Calculated properties

| crystal | symmetry | case | theory | remark | result |
|---|---|---|---|---|---|
| freestanding HfO2 membrane with (-111) faces and 5 cation layers, derived from the monoclinic P21/c polymorph | - | H2O coverage of 1 per 44 Å² on each side | r2SCAN+rVV10 | not checked against measurements | average bond length of 3-fold coordinated surface O 2.12 Å; average Bader charge of surface O_3c -1.31 e; average bond length of 4-fold coordinated surface O 2.18 Å; average Bader charge of surface O_4c -1.34 e; mean metal–ligand bond length of surface OH species attached to 2 metal centres 2.22 Å; mean net Bader charge of OH bridging 2 cations at the surface -0.69 e |
| splitting of Si2H6* into 2 SiH3* on the PtSi(011) slab terminated by Si atoms (axes ordered b < a < c) | - | - | r2SCAN+rVV10//rev-vdW-DF2 | the same calculation in rev-vdW-DF2 missed its lab check | forward activation barrier from the adsorbed reactant 0.48 eV; transition-state level on the energy profile, with the gas-phase reactant as zero 0.11 eV |
| bare Mo(110) | - | As atom (bonded to 3 H, and to Mo of the surface) of intact adsorbed AsH3, coverage 0.89 per nm² | RPBE ΔSCF on r2SCAN+rVV10 geometries | not checked against measurements; at best metastable, as a reacted form is lower | ΔBE(As 3d5/2) vs. As bonded to 3 H in gas-phase AsH3, after adding the work function Φ of the adsorbate-free surface -2.01 eV |
| H-Si(111) surface | - | reaction SnCl4(g) + H* → SnCl3* + HCl(g) (exchange with a surface group; the two bonds swap partners) at a surface Si atom, computational cell spanning 1.15 nm^2 | transition-state theory on rev-vdW-DF2//r2SCAN+rVV10 | not checked against measurements; other bonds change too | log10(r/s⁻¹) per free site from the gas at 1 Torr and 400 °C -7.2; log10(r/s⁻¹) per free site from the gas at 1 Torr and 600 °C -5.0; log10(r/s⁻¹) per free site from the gas at 1 Torr and 800 °C -3.6; log10(r/s⁻¹) per free site from the gas at 1 Torr and 1000 °C -2.6; log10 of the rate constant (s⁻¹) for reaction from the adsorbed state at 400 °C 1.6; log10 of the rate constant (s⁻¹) for reaction from the adsorbed state at 600 °C 4.2 |
| H interstitial in low-density amorphous InGaZnO4 (4.75 g/cm³) | - | q = -1, H–Ga = 1.55 Å, nearest O at 2.73 Å from H | DFT (r2SCAN) | a learned potential made the glass; this method's wavenumbers just missed their lab check | highest hydrogen mode frequency, harmonic 1958 1/cm; Bader net charge on hydrogen -0.39 e |
| the reaction Ru(acac)* → Ru* + acac* on Al-terminated RuAl(100) | - | acac: acetylacetonate | rev-vdW-DF2 | this method missed its lab check; no saddle, and the path may rise further; the top lies below the separated reactants or products | E_max(proposed path) − E(adsorbed reactant) 0.27 eV |
| amorphous SiO2 with 4.1 OH per nm² | - | band of the antisymmetric Hf-Cl stretch of Cl bonded to Hf (mixed with the torsion of OH bonded to Si; one mode per cell) at the reacting site after the step O-H* + HfCl4 → O-HfCl3* + HCl, 1.5 nm² cell | rev-vdW-DF2 | one small patch, and a learned potential made the glass; the product may have lower forms | bond length averaged over the stretching bonds 2.395 Å |
| SiCl3N(C(CH3)(NCH3))(CH3)_ad → Me-amd_ad + SiCl3_ad at the (100) surface of Ni2Si (δ phase, Ni-terminated, b < a < c) | - | Me-amd: N,N'-dimethylacetamidinate | rev-vdW-DF2 | DFT didn't follow the whole path; further bonds break past the saddle | N-Si bond length in the transition state (breaking bond) 2.81 Å; abs(ν_imag) at the TS, rigid slab 28 1/cm; Bader charge on the adsorbate in the transition state (net) -0.56 e; zero-point energy contribution to the forward activation barrier -0.06 eV |
| a-Si3N4 slab terminated by NH2 (4.3 nm⁻²) and NH (4.3 nm⁻²) | - | reaction Ru(tmm)(CO)3 → Ru(tmm)(CO)2* + CO (Ru(tmm)(CO)3 = tricarbonyl(trimethylenemethane)ruthenium) at a full inhibitor layer of acetylacetone (enol) (bound by Hacac + NH2* → C5H7O2* + NH3; 3.4 per nm²), less one molecule per cell,, surface cell area 1.16 nm², p = 10 Pa | transition-state theory on r2SCAN+rVV10 | not checked against measurements; from a constrained structure, not a true saddle; its edge-sharing tetrahedra may be unusually reactive; one patch of a glass that a learned potential made; the slab has a lower form; with estimated vibrations | log10 of the prefactor of the reaction from the adsorbed state in s⁻¹ at 250 °C 13.5; log10 of the surface reaction rate constant relative to the adsorbed state, k in s⁻¹, T = 250 °C -4.6 |
| C | Fd-3m | carbon recoil atom, 4-fold coordinated by C, 184 atoms in the cell, 0 K, knock-on direction ≈3° from [110] and 37° from an outward bond vector, C atom 2.5 Å ahead and 0.1 Å off that line, one run with recoil energy 61.6 eV | r2SCAN molecular dynamics | - | E_pot(t = 2.15 fs) − E_pot(perfect crystal) 9.99 eV; E_pot(t = 3.27 fs) − E_pot(perfect crystal) 16.21 eV; E_pot(t = 4.9 fs) − E_pot(perfect crystal) 19.09 eV; E_pot(t = 7.16 fs) − E_pot(perfect crystal) 32.25 eV; E_pot(t = 10.89 fs) − E_pot(perfect crystal) 34.98 eV; E_pot(t = 16.48 fs) − E_pot(perfect crystal) 38.31 eV |
| surface reaction Cp_ad → cyclo[CCHCHCHCH]_ad + H_ad on CoSi(100) terminated by Co and Si | - | - | r2SCAN+rVV10//rev-vdW-DF2 | the same calculation in rev-vdW-DF2 missed its lab check; the barrier may be too low, as DFT didn't follow the whole path; the slab's lower magnetic state isn't used | forward activation barrier from the adsorbed reactant 1.03 eV |
| the reaction NH2N* → NH2* + N* on N/Ti-terminated TiN(100) | - | - | rev-vdW-DF2 | - | N–N distance at the transition state (breaking bond) 1.87 Å; abs(ν_imag) at the TS, rigid slab 434 1/cm; Bader charge on the adsorbate in the transition state (net) -0.71 e; zero-point energy contribution to the forward activation barrier -0.06 eV |
| the reaction Ni(dmap)2* + O* → Ni(CH3N(CH2)CH2CH(CH3)O)(dmap)* + OH* on Ni(111) | - | dmap: 1-dimethylamino-2-propoxide | r2SCAN+rVV10//rev-vdW-DF2 | this method puts whole depositions too far uphill; its magnetic state may differ from rev-vdW-DF2's | reaction energy with each species adsorbed separately -0.39 eV |
| non-crystalline In–Ga–Zn oxide with [In]:[Ga]:[Zn] = 4:1:1 | - | Ga atom (bonded to 5 O; 3.33 Å from the defect) at interstitial H (charge -1; as H on metal; nearest metals Zn at 1.8 Å, In at 1.8 Å, In at 2.8 Å, Ga at 2.9 Å and In at 3.0 Å) | HSE06 on r2SCAN geometries | such values missed their lab check; a learned potential made the glass; usually not the lowest form at this charge | gallium-71 quadrupolar coupling C_Q 8.4 MHz |
| bare Ru(0001) | - | reaction [CHO2]* + HfCl4 → Cl* + [CHO2]HfCl3* at a full inhibitor layer of HCOOH (bound by HCOOH → CHO2* + ½ H2; 7.6 per nm²), 1.57 nm² cell | rev-vdW-DF2//r2SCAN+rVV10 | not checked against measurements | reaction energy from the separated reactants to the adsorbed products -0.97 eV |
| an extra Co atom in fluorosilicate glass (SiOF) with 7% F | - | mean over cells' lowest sites | DD-PBE0 on r2SCAN geometries | not checked against measurements; the glass is a bond-switching model; an electronic state is unsure | (+/0) level relative to the valence band maximum 7.33 eV; (0/-) level relative to the valence band maximum 8.12 eV |
| rutile TiO2 | P42/mnm | point defect Va_O, charge +1, spin 1/2, about Cs symmetry, nucleus: Ti with 5 O at 1.75 to 1.98 Å, 2.84 Å from the atom with the most spin | DD-PBE0 on HSE06 geometries | hardly checked against measurements for such a metal; the defect's images may have set the spin's place; its structure isn't quite that of the measured centre; the orbital term is left out, and may be large | titanium-47 axial hyperfine parameter b, defined by A∥ = a + 2b -1.01 MHz |
| rutile SnO2 | - | point defect Cr_Sn | DFT (r2SCAN) | this charge state isn't settled | dNN(Cr–O) at q = 0 1.93 Å; Cr displacement from the ideal lattice site, charge state 0 0.00 Å |
| gas-phase electron-impact dissociative ionization FeF2(CO)4 + e⁻ → F⁺ + FeF(CO)4 + 2e⁻ | - | - | r2SCAN-D4//ωB97X-D3(BJ) | not checked against measurements; the double hybrid and the other functionals disagree; a ground state's spin is unsure | Eth (thermochemical, 0 K) 20.82 eV |
| the asymmetric 52.2° grain boundary (5 -11 3)/(-5 -9 7) (Σ31) in fcc Rh | - | - | LAK + Landauer transport | the same calculation in r2SCAN missed its lab check | RA 0.383 fΩ m²; mean electron reflectance with the (5 -11 3) grain as the incident side 48.2 %; mean electron reflectance with the (-5 -9 7) grain as the incident side 46.0 %; Landauer conductance divided by cross-sectional area 1.228 ×10¹⁵ S/m² |
| F on O's site in amorphous In-Ga-Zn oxide (In:Ga:Zn = 2:1:2) | - | at an O site originally bonded to Zn at 2.01 Å, In at 2.08 Å, In at 2.19 Å, In at 2.24 Å, Fermi level at the conduction band minimum, against ½F2 and ½O2 | HSE06 (relaxed in HSE06) | a learned potential made the glass; not checked against measurements; one site in one model | formation energy at charge +1 -0.53 eV |
| Σ41 (443)[1-10] symmetric tilt grain boundary in bcc W | - | - | RPBE | not checked against measurements | work of separation 4.36 J/m² |
| Nb + Au system (two neutral atoms in free space) | - | lowest state identified, spin-unrestricted SCF | scalar-relativistic r2SCAN | - | total spin squared ⟨S²⟩ at an interatomic distance of 0.35 Å 2.00; total spin squared ⟨S²⟩ at an interatomic distance of 0.4 Å 2.01; total spin squared ⟨S²⟩ at an interatomic distance of 0.45 Å 2.01; total spin squared ⟨S²⟩ at an interatomic distance of 0.5 Å 6.01; total spin squared ⟨S²⟩ at an interatomic distance of 0.6 Å 6.01; total spin squared ⟨S²⟩ at an interatomic distance of 0.7 Å 6.01 |
| In-Zn-O in the amorphous phase (In:Zn at. ratio 1:1) | - | O atom (neighbours Zn at 1.96 Å (which has 4 O), Zn at 2.02 Å (4 O), In at 2.26 Å (5 O), In at 2.27 Å (6 O); 2.52 Å from the defect) at an O vacancy (charge +2; the missing O was bonded to 2 In and 1 Zn; nearest metals In at 2.1 Å, Zn at 2.2 Å, In at 2.3 Å, Zn at 2.9 Å and In at 2.9 Å) | r2SCAN with half a core hole | such values missed their lab check; a learned potential made the glass | O K-edge NEXAFS onset shift referenced to the same atom without the defect -0.29 eV; defect-induced shift of the same atom's O K-edge absorption centroid -0.20 eV |
| non-crystalline In–Ga–Zn oxide with [In]:[Ga]:[Zn] = 10:1:1 | - | Ga atom (bonded to 4 O; 2.69 Å from the defect) at interstitial H (charge +1; as a hydroxyl; nearest metals In at 2.6 Å, In at 2.6 Å, Ga at 2.7 Å, In at 3.1 Å and Zn at 3.2 Å) | DFT (r2SCAN) | not checked against measurements; a learned potential made the glass; without the cell's charged background, about 0.2 eV higher per unit of positive charge; with the core hole its sign may differ | initial-state gallium 1s core-electron binding energy minus its mean value in the film without defects -0.04 eV; change in the atom's initial-state Ga 1s binding energy on introducing the defect 0.11 eV |
| the gas-phase silylation SnCl4 + SiH4 → Sn(SiH3)Cl3 + HCl | - | - | r2SCAN-D4//ωB97X-D3(BJ) | not checked against measurements | enthalpy change of the reaction at 298 K 31.1 kJ mol⁻¹ |
| C + V system (two neutral atoms in free space) | - | lowest potential curve found, separated-atom asymptote set to zero | scalar-relativistic LDA | not checked against measurements | energy relative to the separated atoms at R = 0.35 Å 851.2 eV; energy relative to the separated atoms at R = 0.4 Å 611.8 eV; energy relative to the separated atoms at R = 0.45 Å 452.5 eV; energy relative to the separated atoms at R = 0.5 Å 338.0 eV; energy relative to the separated atoms at R = 0.6 Å 185.0 eV; energy relative to the separated atoms at R = 0.7 Å 99.36 eV |
| cadmoselite (CdSe) | - | point defect Si_i | hybrid DFT (HSE06) | - | dNN(Si–Se) at q = +2 2.54 Å; dNN(Si–Se) at q = 0 2.37 Å |
| N + Mg system (two neutral atoms in free space) | - | energetically most favorable electronic state identified | scalar-relativistic r2SCAN | - | energy of the HOMO with the atoms 0.3 Å apart -6.88 eV; energy of the HOMO with the atoms 0.35 Å apart -6.51 eV; energy of the HOMO with the atoms 0.4 Å apart -5.62 eV; energy of the HOMO with the atoms 0.45 Å apart -5.48 eV; energy of the HOMO with the atoms 0.5 Å apart -5.71 eV; energy of the HOMO with the atoms 0.6 Å apart -5.35 eV |
| ZrAl | Cmcm | off-stoichiometric, +0.2 at.% Zr | PBEsol + dilute-defect thermodynamics | the same calculation in r2SCAN missed its lab check on diffusion in compounds; a lower path may exist | apparent activation energy of b-axis diffusion at 300 °C, Al vacancy mechanism, formation plus migration 6.26 eV; apparent b-axis diffusion activation energy at 300 °C, Al antisite–vacancy complex mechanism, formation plus migration 7.35 eV; apparent b-axis diffusion activation energy at 300 °C, Zr antisite–vacancy complex mechanism, formation plus migration 3.27 eV; effective diffusion activation energy parallel to b at 300 °C, divacancy mechanism, including formation and migration terms 6.44 eV |
| substrate-free Hf0.5Zr0.5O2 film with a thickness of 5 cation layers, cut parallel to the (111) plane of the polar Pca21 crystal | - | polarization along c, alternating Hf and Zr planes, 1×2 supercell, 1 O²⁻ moved from the negative to the positive surface per 91 Å² cell | PBEsol on r2SCAN+rVV10 geometries | not checked against measurements | surface energy γ (mean of both faces) 1.3 J/m²; energy difference E − Em (m: bulk monoclinic P21/c phase) 418.3 meV per cation; bulk energy difference ΔE, parent phase minus monoclinic (P21/c) phase 55.2 meV per cation; total-energy difference from the pristine slab per charge pair introduced at the surfaces (negative = stabilizing) -0.776 eV; vacuum level difference between the polar faces (positive minus negative) 0.22 eV |
| reaction NbI5(g) + SiH3N(CH3)2(g) → Nb(N(CH3)2)I4(g) + SiH3I(g) (ligand exchange) | - | - | r2SCAN-D4//ωB97X-D3(BJ) | not checked against measurements | enthalpy change of the reaction at 298 K -42.8 kJ mol⁻¹ |